Relaxed structures from a DFT study of interstitial H near the interface of amorphous Al2O3 on monolayer WSe2

They can include metastable forms and reference structures, such as a clean host or a free molecule. Learned potentials proposed many of the starting structures, and made any amorphous part.

A periodic cell (Al64H9O100Se32W16, charge -1), relaxed in r2SCAN+rVV10:
221
Lattice="13.1978 0 0 0 11.4296 0 0 0 19.3007" pbc="T T T"
H 6.18 7.259 0.257
Se 7.29 6.649 1.309
Se 4.086 0.897 1.533
Se 7.409 0.913 1.546
Se 5.757 3.725 1.546
Se 4.07 6.58 1.498
Se 2.414 9.467 1.522
Se 5.731 9.476 1.483
Se 9.071 9.462 1.54
Se 0.796 0.886 1.599
Se 10.694 0.91 1.61
Se 2.421 3.743 1.559
Se 9.042 3.81 1.645
Se 0.759 6.601 1.59
Se 12.327 9.469 1.583
Se 12.316 3.788 1.672
Se 10.656 6.596 1.651
W 5.78 5.687 3.143
W 7.369 8.45 3.119
W 4.088 8.495 3.144
W 4.082 2.797 3.213
W 2.447 5.643 3.221
W 0.796 8.521 3.229
W 2.462 11.36 3.216
W 5.742 11.375 3.19
W 9.021 11.362 3.226
W 0.807 2.797 3.27
W 7.406 2.795 3.25
W 10.673 2.797 3.303
W 12.336 5.679 3.313
W 10.695 8.504 3.262
W 12.348 11.366 3.262
W 9.051 5.656 3.37
Se 4.13 6.605 4.83
Se 5.736 9.432 4.799
Se 8.977 9.429 4.845
Se 0.826 0.877 4.903
Se 4.113 0.889 4.876
Se 7.37 0.872 4.891
Se 10.663 0.857 4.924
Se 2.468 3.753 4.912
Se 5.734 3.776 4.866
Se 0.837 6.619 4.905
Se 7.349 6.636 4.888
Se 2.49 9.44 4.856
Se 12.351 9.465 4.918
Se 9.019 3.723 4.98
Se 12.354 3.743 4.957
Se 10.704 6.642 4.987
H 1.367 7.446 7.025
H 1.727 11.018 7.039
H 9.526 6.229 7.401
H 7.431 8.552 7.647
O 12.351 0.59 7.674
O 6.944 9.382 7.785
O 9.689 10.286 7.755
O 1.476 10.51 7.82
O 1.38 2.278 7.922
O 9.432 5.441 7.944
Al 10.619 0.424 8.002
O 1.297 7.593 7.988
O 6.838 6.125 8.142
O 4.194 7.506 8.116
O 9.088 1.144 8.225
O 6.609 0.49 8.336
O 7.037 3.397 8.318
O 4.257 1.935 8.403
Al 12.95 2.177 8.446
O 11.607 3.209 8.353
O 12.022 5.98 8.367
O 12.11 8.965 8.351
Al 8.017 10.902 8.356
O 4.356 4.735 8.536
Al 5.304 8.932 8.478
O 4.215 10.305 8.613
Al 12.991 10.556 8.573
Al 5.343 3.3 8.691
Al 12.84 7.383 8.726
Al 10.884 4.727 8.831
Al 7.914 4.963 8.81
Al 5.333 6.303 8.886
Al 5.037 0.42 8.988
Al 2.7 7.321 9.038
Al 10.542 9.459 9.046
Al 2.583 2.016 9.076
Al 8.216 2.329 9.1
Al 2.433 10.278 9.362
O 9.275 3.702 9.535
O 11.334 11.037 9.632
O 5.912 8.02 9.823
O 2.286 5.845 9.882
O 9.732 8.214 9.882
O 2.673 0.479 10.017
O 0.702 10.086 10.025
O 8.323 10.48 10.101
O 13.127 1.731 10.224
Al 3.578 4.604 10.204
O 2.855 8.666 10.21
O 2.446 3.179 10.442
O 5.251 3.381 10.529
O 0.086 7.422 10.478
O 5.067 0.624 10.734
O 7.704 1.746 10.655
O 7.562 5.02 10.666
O 10.598 5.496 10.66
O 4.893 5.919 10.652
Al 11.916 0.708 11.127
Al 0.97 5.969 11.125
Al 8.476 8.953 11.11
Al 9.188 4.419 11.241
O 0.021 4.445 11.26
Al 10.647 7.247 11.281
Al 8.515 0.275 11.444
Al 13.144 9.203 11.374
Al 0.868 2.783 11.499
Al 5.706 7.641 11.495
Al 6.11 1.808 11.554
Al 5.993 4.738 11.592
Al 3.484 0.599 11.663
O 10.202 0.908 11.652
O 11.42 8.845 11.713
O 9.03 7.447 11.975
Al 2.953 8.66 12.001
O 6.849 8.915 12.028
O 10.4 3.457 12.156
Al 11.682 4.712 12.169
O 12.598 10.825 12.234
O 3.57 10.346 12.404
O 1.833 0.99 12.547
O 1.963 6.204 12.505
O 1.272 8.86 12.55
O 9.028 10.075 12.485
O 7.02 0.422 12.562
O 12.515 1.835 12.644
O 4.338 7.778 12.635
O 6.566 3.283 12.656
O 6.4 6.343 12.652
O 11.625 6.464 12.656
O 4.269 1.876 12.803
O 4.468 4.757 13.023
O 1.752 3.447 13.064
O 8.709 5.095 13.134
Al 10.785 9.987 13.07
Al 10.555 1.906 13.214
Al 8.063 6.731 13.166
Al 0.275 0.492 13.472
Al 7.327 9.64 13.608
Al 2.592 5.098 13.718
O 8.695 2.189 13.77
O 12.179 4.28 13.827
Al 4.958 6.459 13.812
Al 2.7 1.949 13.896
Al 5.162 3.205 13.918
Al 7.93 3.763 13.932
O 10.773 0.065 14.05
Al 7.478 0.989 14.15
Al 3.912 10.369 14.137
Al 11.767 7.057 14.289
Al 1.142 8.96 14.29
Al 0.442 3.542 14.372
O 7.853 8.019 14.358
O 10.93 8.677 14.377
O 5.541 9.947 14.63
O 0.454 10.539 14.705
O 3.526 6.183 14.837
O 2.841 9.094 14.847
O 7.895 10.854 14.792
O 3.298 0.449 14.871
O 6.108 1.8 14.933
O 0.911 1.857 14.858
O 6.507 4.308 14.87
O 0.173 7.635 14.946
O 10.947 2.311 14.97
O 3.626 3.195 14.953
O 1.371 4.896 15.044
Al 11.17 4.05 15.32
O 11.051 5.934 15.47
O 5.797 6.961 15.466
Al 10.61 0.647 15.733
O 9.343 4.16 15.883
Al 7.522 7.631 16.1
Al 10.527 8.939 16.124
O 12.754 3.605 16.244
O 8.912 1.196 16.386
Al 4.352 6.427 16.356
Al 5.731 10.136 16.413
O 12.219 0.527 16.535
O 9.374 7.698 16.532
O 9.897 10.476 16.543
Al 0.161 10.575 16.537
Al 8.203 10.902 16.547
Al 3.183 0.512 16.646
Al 6.575 4.693 16.577
Al 6.047 1.758 16.709
Al 0.268 1.861 16.671
Al 3.577 3.47 16.714
Al 0.842 4.804 16.716
Al 9.607 5.923 16.661
Al 2.988 8.957 16.668
Al 0.152 7.803 16.775
O 7.155 9.216 16.826
O 7.728 5.97 16.873
O 12.116 9.065 16.883
Al 8.926 2.811 17.007
O 4.798 4.786 16.997
O 1.303 9.172 17.002
O 4.034 10.377 16.969
O 6.56 0.144 17.085
O 1.481 0.49 17.076
O 4.296 1.866 17.159
O 7.117 3.099 17.262
O 1.968 3.581 17.329
O 3.672 7.588 17.365
O 0.349 6.264 17.467
O 10.417 5.424 18.133
O 10.221 2.826 18.175
H 11.765 2.327 18.346
H 11.28 5.817 18.306
O 12.766 2.147 18.4
H 10.398 3.78 18.382
H 13.139 2.837 18.969

A periodic cell (Al64H9O100Se32W16, net moment 1 μB), relaxed in r2SCAN+rVV10:
221
Lattice="13.1978 0 0 0 11.4296 0 0 0 19.3007" pbc="T T T"
Se 3.909 1.051 1.531
Se 7.223 1.061 1.531
Se 2.256 3.898 1.545
Se 5.561 3.897 1.541
Se 3.912 6.739 1.508
Se 0.602 6.758 1.537
Se 7.222 6.751 1.523
Se 2.256 9.622 1.528
Se 5.562 9.627 1.502
Se 8.871 9.625 1.525
Se 12.162 9.631 1.535
Se 0.632 1.036 1.573
Se 10.522 1.056 1.562
Se 8.861 3.917 1.561
Se 12.155 3.932 1.598
Se 10.508 6.782 1.563
W 2.282 0.096 3.217
W 5.567 0.1 3.191
W 8.859 0.094 3.207
W 12.168 0.09 3.225
W 3.908 2.947 3.215
W 0.625 2.952 3.237
W 7.212 2.957 3.218
W 10.505 2.962 3.236
W 2.264 5.811 3.201
W 5.566 5.811 3.198
W 8.86 5.813 3.225
W 12.157 5.832 3.237
W 3.922 8.647 3.168
W 0.607 8.659 3.201
W 7.202 8.668 3.175
W 10.52 8.687 3.218
Se 2.288 9.59 4.845
Se 5.552 9.615 4.841
Se 0.628 1.041 4.888
Se 3.93 1.043 4.886
Se 7.207 1.045 4.878
Se 10.507 1.041 4.887
Se 2.271 3.913 4.897
Se 5.559 3.911 4.881
Se 8.849 3.909 4.904
Se 12.162 3.916 4.909
Se 0.621 6.761 4.881
Se 3.917 6.76 4.86
Se 7.201 6.78 4.872
Se 10.504 6.786 4.897
Se 8.835 9.612 4.854
Se 12.171 9.622 4.891
H 1.504 8.252 7.271
H 1.731 11.232 7.271
H 9.603 6.263 7.505
O 12.357 0.533 7.69
H 7.458 8.37 7.793
O 6.995 9.228 7.77
O 9.742 10.197 7.784
O 1.514 10.482 7.844
O 1.45 2.094 7.904
O 9.51 5.41 7.934
O 1.409 7.638 8.011
Al 10.65 0.325 8.107
O 6.915 6.089 8.129
O 6.61 0.326 8.228
O 9.126 1.081 8.186
O 4.281 7.454 8.156
O 11.733 3.224 8.324
O 7.121 3.339 8.299
O 12.089 5.982 8.325
O 12.185 8.924 8.349
O 4.321 1.868 8.4
Al 8.04 10.788 8.366
Al 13.01 2.116 8.457
O 4.447 4.668 8.518
Al 5.372 8.876 8.55
O 4.245 10.226 8.636
Al 13.03 10.524 8.645
Al 5.424 3.226 8.706
Al 12.939 7.354 8.741
Al 10.977 4.718 8.843
Al 7.989 4.921 8.813
Al 5.413 6.236 8.909
Al 5.085 0.342 8.99
Al 2.65 1.941 9.1
Al 8.333 2.303 9.093
Al 2.789 7.283 9.088
Al 10.605 9.359 9.077
Al 2.486 10.21 9.43
O 9.374 3.669 9.524
O 11.382 10.955 9.665
O 2.331 5.771 9.825
O 6.01 7.968 9.882
O 9.779 8.138 9.917
O 2.736 0.415 10.049
O 0.763 10.011 10.065
O 8.319 10.404 10.092
O 13.185 1.65 10.214
Al 3.635 4.543 10.187
O 2.941 8.606 10.281
O 2.493 3.127 10.428
O 5.315 3.31 10.518
O 0.185 7.351 10.481
O 7.769 1.666 10.59
O 7.623 4.957 10.649
O 4.937 5.85 10.647
O 5.129 0.56 10.732
O 10.673 5.464 10.656
Al 1.045 5.888 11.11
Al 11.975 0.667 11.165
Al 8.544 8.928 11.183
O 0.085 4.376 11.26
Al 9.259 4.387 11.251
Al 10.707 7.194 11.324
Al 8.603 0.203 11.443
Al 0.035 9.122 11.426
Al 6.212 1.734 11.528
Al 0.92 2.699 11.536
O 10.265 0.935 11.608
Al 6.041 4.669 11.595
Al 5.788 7.606 11.556
Al 3.556 0.528 11.703
O 11.526 8.756 11.718
O 9.101 7.414 12.041
Al 3.026 8.571 12.087
O 6.916 8.886 12.129
O 10.466 3.428 12.163
Al 11.759 4.659 12.187
O 12.644 10.763 12.26
O 9.234 10.087 12.366
O 7.09 0.406 12.525
O 2.071 6.139 12.46
O 3.631 10.286 12.47
O 1.87 0.95 12.552
O 12.578 1.786 12.627
O 6.634 3.206 12.628
O 1.339 8.793 12.616
O 6.479 6.272 12.65
O 11.692 6.401 12.686
O 4.434 7.705 12.694
O 4.3 1.81 12.82
O 4.554 4.667 12.998
O 1.805 3.402 13.085
O 8.764 5.025 13.123
Al 10.886 9.937 13.067
Al 10.602 1.864 13.215
Al 8.13 6.662 13.206
Al 0.315 0.447 13.504
Al 2.653 5.043 13.712
O 8.757 2.123 13.768
O 12.244 4.208 13.833
Al 5.061 6.32 13.844
Al 7.125 9.483 13.808
Al 2.744 1.901 13.912
Al 5.215 3.114 13.909
Al 7.971 3.684 13.898
O 10.838 0.033 14.035
Al 7.535 0.907 14.131
Al 3.928 10.33 14.222
Al 11.841 7.01 14.322
Al 0.509 3.515 14.41
O 7.83 7.901 14.432
O 10.998 8.629 14.392
Al 1.209 8.92 14.367
O 5.545 9.871 14.729
O 0.498 10.503 14.738
O 7.938 10.754 14.735
O 6.561 4.234 14.834
O 3.601 6.114 14.793
O 3.297 0.417 14.913
O 6.15 1.717 14.905
O 0.915 1.811 14.863
O 2.901 9.037 14.915
O 10.998 2.256 14.988
O 3.669 3.157 14.957
O 0.238 7.586 15.002
O 1.424 4.884 15.054
Al 11.216 3.998 15.312
O 11.097 5.867 15.465
O 5.87 6.707 15.573
Al 10.605 0.578 15.721
O 9.406 4.106 15.897
Al 10.584 8.891 16.141
Al 7.601 7.541 16.194
O 12.815 3.58 16.254
O 8.892 1.133 16.355
Al 4.272 6.38 16.386
Al 6.561 4.725 16.52
O 9.902 10.42 16.523
Al 8.177 10.804 16.509
O 12.197 0.457 16.561
Al 0.198 1.81 16.648
O 9.454 7.623 16.562
Al 5.644 9.907 16.613
Al 0.192 10.534 16.572
Al 3.143 0.504 16.694
Al 6.046 1.667 16.681
Al 3.611 3.451 16.728
Al 0.901 4.824 16.736
Al 9.689 5.846 16.69
Al 0.248 7.773 16.835
Al 3.093 8.837 16.773
H 4.909 8.428 16.856
O 12.166 9.021 16.923
O 7.269 9.164 16.85
Al 8.884 2.76 16.972
O 4.811 4.753 17.033
O 7.819 5.883 16.968
O 1.359 9.183 17.044
O 6.53 0.034 17.084
O 1.436 0.527 17.127
O 3.93 10.425 17.128
O 4.304 1.841 17.173
O 7.091 3.059 17.215
O 3.063 7.177 17.3
O 2.036 3.653 17.4
O 0.198 6.198 17.514
H 11.502 5.666 18.101
O 10.115 2.806 18.23
O 10.571 5.385 18.156
H 11.653 2.328 18.313
O 12.662 2.171 18.396
H 10.349 3.767 18.36
H 13.012 2.979 18.795

A periodic cell (Al64H9O100Se32W16, net moment 1 μB), relaxed in r2SCAN+rVV10:
221
Lattice="13.1978 0 0 0 11.4296 0 0 0 19.3007" pbc="T T T"
Se 7.355 6.518 1.548
Se 5.686 9.396 1.54
Se 0.736 0.814 1.626
Se 4.033 0.83 1.561
Se 7.346 0.829 1.58
Se 10.648 0.816 1.603
Se 2.364 3.674 1.586
Se 5.683 3.665 1.579
Se 8.97 3.678 1.638
Se 0.756 6.548 1.55
Se 4.039 6.508 1.552
Se 2.368 9.396 1.562
Se 8.999 9.396 1.579
Se 12.284 9.408 1.606
Se 12.235 3.739 1.706
Se 10.647 6.545 1.69
W 4.024 2.726 3.246
W 2.381 5.59 3.241
W 5.707 5.585 3.232
W 4.037 8.426 3.196
W 7.324 8.419 3.211
W 2.411 11.302 3.244
W 5.679 11.298 3.223
W 0.741 2.731 3.283
W 7.319 2.72 3.271
W 10.577 2.676 3.308
W 8.938 5.576 3.288
W 12.376 5.676 3.313
W 0.743 8.414 3.252
W 10.635 8.465 3.281
W 8.993 11.303 3.259
W 12.284 11.299 3.289
Se 0.764 0.822 4.92
Se 4.052 0.823 4.913
Se 7.313 0.802 4.918
Se 2.393 3.688 4.928
Se 5.664 3.685 4.92
Se 12.268 3.701 4.94
Se 4.05 6.534 4.881
Se 10.622 6.55 4.944
Se 7.311 6.558 4.928
Se 2.418 9.375 4.882
Se 5.663 9.38 4.86
Se 8.943 9.375 4.895
Se 12.303 9.393 4.94
Se 10.616 0.789 4.976
Se 8.947 3.676 4.962
Se 0.812 6.561 4.976
H 1.37 7.487 7.012
H 1.719 11.081 7.04
H 9.534 6.24 7.368
H 7.451 8.595 7.639
O 12.361 0.614 7.665
O 9.69 10.303 7.74
O 6.956 9.421 7.782
O 1.479 10.551 7.81
Al 10.622 0.446 7.936
O 1.386 2.287 7.908
O 9.443 5.464 7.928
O 1.3 7.645 7.975
O 6.846 6.143 8.125
O 4.207 7.529 8.093
O 9.099 1.161 8.22
O 11.62 3.24 8.339
O 7.043 3.416 8.299
O 12.117 8.999 8.331
O 6.632 0.534 8.354
O 4.261 1.948 8.384
Al 12.955 2.2 8.427
O 12.034 6.011 8.351
Al 8.03 10.93 8.355
O 4.358 4.752 8.508
Al 5.313 8.956 8.46
O 4.225 10.33 8.592
Al 12.998 10.586 8.568
Al 5.347 3.315 8.66
Al 12.843 7.421 8.705
Al 10.899 4.756 8.806
Al 7.925 4.978 8.785
Al 5.337 6.319 8.857
Al 5.046 0.441 8.973
Al 2.708 7.355 9.005
Al 10.555 9.493 9.028
Al 2.591 2.033 9.059
Al 8.211 2.34 9.084
Al 2.439 10.308 9.341
O 9.28 3.717 9.512
O 11.345 11.059 9.623
O 2.281 5.879 9.846
O 5.923 8.045 9.806
O 9.776 8.247 9.89
O 2.684 0.502 10.011
O 0.709 10.112 10.02
O 8.345 10.495 10.103
O 13.129 1.759 10.216
Al 3.567 4.634 10.166
O 2.861 8.696 10.18
O 2.443 3.21 10.413
O 5.265 3.382 10.498
O 0.062 7.454 10.468
O 7.574 5.036 10.65
O 4.897 5.929 10.621
O 5.081 0.625 10.722
O 7.726 1.764 10.659
O 10.611 5.52 10.651
Al 11.93 0.719 11.108
Al 0.959 5.997 11.083
Al 8.503 8.963 11.099
Al 9.206 4.431 11.204
O 0.01 4.476 11.241
Al 10.673 7.274 11.276
Al 8.537 0.296 11.433
Al 13.154 9.231 11.374
Al 6.116 1.813 11.528
Al 0.86 2.83 11.457
Al 5.996 4.743 11.544
Al 5.722 7.658 11.471
Al 3.497 0.605 11.653
O 10.226 0.908 11.672
O 11.438 8.868 11.762
O 9.048 7.457 11.964
Al 2.964 8.702 11.962
O 6.878 8.907 12.03
O 10.416 3.472 12.13
Al 11.678 4.746 12.159
O 12.614 10.857 12.233
O 3.617 10.355 12.388
O 1.946 6.202 12.466
O 1.294 8.884 12.54
O 9.042 10.079 12.499
O 7.047 0.407 12.564
O 1.867 0.96 12.564
O 6.56 3.286 12.627
O 6.391 6.348 12.632
O 4.327 7.783 12.58
O 12.549 1.875 12.659
O 11.625 6.494 12.661
O 4.288 1.881 12.789
O 1.743 3.438 13.025
O 4.453 4.748 12.982
O 8.716 5.096 13.121
Al 8.064 6.727 13.13
Al 10.803 10.014 13.084
Al 10.575 1.94 13.197
Al 0.306 0.504 13.465
Al 7.391 9.684 13.568
O 8.71 2.206 13.747
Al 2.535 5.078 13.667
Al 4.875 6.439 13.713
Al 7.899 3.755 13.849
O 12.165 4.339 13.832
Al 2.707 1.94 13.892
Al 5.154 3.203 13.886
O 10.805 0.069 14.086
Al 7.51 0.998 14.143
Al 3.963 10.377 14.118
Al 0.409 3.512 14.322
Al 11.781 7.084 14.291
Al 1.187 8.983 14.284
O 7.921 8.009 14.368
O 10.917 8.694 14.43
O 5.598 9.957 14.619
O 0.503 10.562 14.704
O 6.519 4.311 14.838
O 3.457 6.171 14.775
O 2.898 9.099 14.829
O 7.942 10.864 14.803
O 3.351 0.449 14.868
O 6.142 1.805 14.933
O 0.952 1.875 14.861
O 10.969 2.351 14.939
O 3.639 3.186 14.932
O 0.183 7.675 14.945
O 1.345 4.863 15.002
Al 11.176 4.079 15.325
O 5.684 6.961 15.343
O 10.988 6.009 15.476
Al 10.693 0.722 15.743
Al 7.221 7.628 15.936
O 9.394 4.174 15.954
Al 10.686 9.06 16.153
O 12.729 3.637 16.254
Al 4.277 6.394 16.284
O 8.96 1.244 16.359
Al 5.793 10.174 16.398
O 12.301 0.594 16.537
Al 6.6 4.704 16.532
Al 0.262 10.643 16.543
Al 8.277 10.984 16.534
Al 3.248 0.515 16.64
O 9.949 10.522 16.616
Al 6.095 1.778 16.708
Al 0.383 1.938 16.709
Al 3.586 3.448 16.686
Al 0.842 4.806 16.678
Al 9.603 5.897 16.667
O 7.733 6.084 16.705
Al 3.071 8.973 16.65
Al 0.247 7.849 16.78
O 7.153 9.151 16.811
O 4.805 4.791 16.943
O 9.647 7.782 16.9
O 12.24 9.156 16.914
O 1.4 9.211 16.987
O 4.109 10.393 16.966
O 6.636 0.159 17.091
O 1.557 0.516 17.085
Al 8.967 2.83 17.054
O 4.348 1.877 17.155
O 1.937 3.497 17.245
O 7.151 3.14 17.262
O 3.76 7.596 17.335
O 0.503 6.303 17.424
H 9.284 8.065 17.753
O 10.265 2.748 18.212
O 10.208 5.346 18.189
O 12.853 2.176 18.428
H 11.849 2.295 18.374
H 10.42 3.689 18.466
H 10.555 5.944 18.861
H 13.177 2.86 19.035

A periodic cell (Al64H9O100Se32W16, charge +1), relaxed in r2SCAN+rVV10:
221
Lattice="13.1978 0 0 0 11.4296 0 0 0 19.3007" pbc="T T T"
Se 3.973 6.557 1.545
Se 5.624 9.444 1.538
Se 0.685 0.856 1.619
Se 3.97 0.87 1.567
Se 7.285 0.883 1.575
Se 10.582 0.885 1.618
Se 2.314 3.717 1.581
Se 5.628 3.714 1.581
Se 8.921 3.74 1.628
Se 0.657 6.579 1.6
Se 7.29 6.565 1.566
Se 10.577 6.608 1.646
Se 2.314 9.439 1.555
Se 8.937 9.446 1.572
Se 12.219 9.456 1.592
Se 12.204 3.764 1.664
W 3.97 2.771 3.246
W 2.334 5.623 3.238
W 5.625 5.628 3.232
W 0.677 8.495 3.244
W 3.976 8.47 3.196
W 7.266 8.483 3.211
W 2.343 11.335 3.245
W 5.625 11.346 3.223
W 0.685 2.778 3.278
W 7.272 2.773 3.267
W 10.562 2.783 3.297
W 8.918 5.64 3.281
W 12.221 5.652 3.306
W 10.576 8.51 3.274
W 8.916 11.346 3.251
W 12.231 11.346 3.276
Se 0.702 0.864 4.918
Se 3.988 0.862 4.91
Se 7.26 0.858 4.916
Se 10.559 0.858 4.936
Se 2.338 3.731 4.931
Se 5.613 3.731 4.917
Se 0.703 6.59 4.916
Se 3.981 6.582 4.888
Se 7.252 6.602 4.909
Se 2.358 9.415 4.885
Se 5.604 9.429 4.865
Se 8.886 9.431 4.894
Se 12.238 9.446 4.935
Se 8.903 3.732 4.956
Se 12.229 3.73 4.962
Se 10.562 6.613 4.954
H 1.402 7.626 7.014
H 1.712 11.173 7.104
H 9.542 6.263 7.427
O 12.346 0.598 7.667
H 7.449 8.537 7.704
O 6.963 9.377 7.782
O 9.7 10.288 7.75
O 1.48 10.55 7.805
O 1.393 2.239 7.899
O 9.45 5.45 7.932
Al 10.625 0.425 8.021
O 1.318 7.646 7.981
O 6.86 6.134 8.126
O 4.218 7.513 8.097
O 9.094 1.144 8.223
O 6.624 0.489 8.329
O 11.636 3.23 8.332
O 7.052 3.4 8.3
O 12.036 6.003 8.331
O 12.126 8.982 8.327
O 4.27 1.933 8.382
Al 12.962 2.18 8.433
Al 8.029 10.898 8.361
O 4.373 4.737 8.51
Al 5.316 8.942 8.475
O 4.221 10.311 8.59
Al 13.001 10.571 8.572
Al 5.356 3.298 8.672
Al 12.855 7.402 8.704
Al 10.911 4.744 8.812
Al 7.932 4.965 8.793
Al 5.35 6.305 8.866
Al 5.047 0.42 8.972
Al 2.723 7.339 9.017
Al 10.562 9.459 9.032
Al 2.6 2.014 9.061
Al 8.225 2.332 9.093
Al 2.441 10.291 9.346
O 9.293 3.702 9.515
O 11.346 11.039 9.635
O 2.289 5.86 9.843
O 5.93 8.029 9.817
O 9.769 8.214 9.882
O 2.689 0.485 10.012
O 0.712 10.092 10.02
O 8.348 10.473 10.106
O 13.137 1.737 10.216
Al 3.576 4.618 10.168
O 2.872 8.681 10.189
O 2.45 3.193 10.41
O 5.271 3.367 10.505
O 0.081 7.431 10.462
O 10.625 5.5 10.648
O 4.905 5.913 10.629
O 5.085 0.608 10.72
O 7.726 1.742 10.655
O 7.583 5.018 10.653
Al 11.941 0.708 11.126
Al 0.973 5.977 11.089
Al 8.511 8.942 11.106
Al 9.217 4.417 11.21
O 0.027 4.453 11.242
Al 10.682 7.252 11.273
Al 8.539 0.276 11.436
Al 13.165 9.205 11.372
Al 6.119 1.795 11.53
Al 0.876 2.806 11.465
Al 5.733 7.643 11.484
Al 6.003 4.729 11.553
Al 3.504 0.587 11.655
O 10.23 0.892 11.672
O 11.443 8.851 11.735
O 9.064 7.439 11.973
Al 2.976 8.678 11.972
O 6.892 8.887 12.044
O 10.425 3.454 12.134
Al 11.695 4.723 12.158
O 12.617 10.831 12.242
O 3.62 10.339 12.394
O 1.967 6.19 12.467
O 1.301 8.864 12.542
O 9.052 10.064 12.502
O 7.048 0.395 12.561
O 1.87 0.955 12.561
O 6.568 3.268 12.631
O 6.408 6.332 12.642
O 4.344 7.769 12.598
O 12.552 1.849 12.654
O 11.651 6.475 12.651
O 4.297 1.865 12.792
O 1.76 3.429 13.034
O 4.469 4.736 12.994
O 8.73 5.077 13.123
Al 8.081 6.71 13.141
Al 10.821 10.004 13.068
Al 10.579 1.92 13.203
Al 0.313 0.488 13.468
Al 7.408 9.661 13.582
Al 2.56 5.072 13.675
Al 4.904 6.426 13.732
O 8.716 2.188 13.763
Al 7.905 3.737 13.844
O 12.182 4.315 13.831
Al 2.719 1.928 13.893
Al 5.163 3.189 13.894
O 10.813 0.054 14.083
Al 7.505 0.983 14.139
Al 3.973 10.362 14.123
Al 0.434 3.513 14.33
Al 11.805 7.066 14.279
Al 1.198 8.969 14.284
O 7.942 7.99 14.384
O 10.944 8.679 14.408
O 5.607 9.94 14.628
O 0.513 10.547 14.71
O 6.54 4.301 14.845
O 3.486 6.16 14.79
O 2.905 9.086 14.836
O 7.949 10.857 14.808
O 3.355 0.436 14.87
O 6.146 1.794 14.938
O 0.954 1.864 14.863
O 10.976 2.332 14.947
O 3.648 3.175 14.941
O 0.203 7.656 14.948
O 1.36 4.87 15.01
Al 11.191 4.061 15.321
O 5.723 6.939 15.376
O 11.009 5.991 15.461
Al 10.693 0.697 15.742
O 9.42 4.164 15.981
Al 7.267 7.611 15.967
Al 10.697 9.048 16.124
O 12.749 3.622 16.255
Al 4.303 6.382 16.302
O 8.986 1.224 16.398
Al 5.8 10.16 16.404
O 12.298 0.568 16.543
Al 6.622 4.694 16.538
Al 0.267 10.622 16.546
Al 8.283 10.965 16.542
Al 3.252 0.505 16.642
O 9.956 10.5 16.605
Al 6.102 1.766 16.712
Al 0.363 1.907 16.689
Al 3.603 3.446 16.695
Al 0.854 4.803 16.683
Al 9.646 5.883 16.671
Al 3.077 8.958 16.654
O 7.773 6.059 16.751
Al 0.247 7.834 16.777
O 7.168 9.146 16.824
O 9.644 7.774 16.862
O 12.241 9.137 16.91
O 4.831 4.778 16.959
O 1.404 9.19 17.002
O 4.114 10.379 16.973
O 6.642 0.148 17.096
O 1.557 0.508 17.087
Al 8.98 2.816 17.066
O 4.354 1.865 17.164
O 7.164 3.124 17.27
O 1.969 3.537 17.279
O 3.751 7.575 17.348
O 0.418 6.279 17.445
H 9.346 8.033 17.747
O 10.384 5.438 18.193
O 10.257 2.805 18.255
O 12.852 2.179 18.42
H 11.852 2.336 18.377
H 11.226 5.855 18.402
H 10.433 3.756 18.458
H 0.025 2.882 18.973
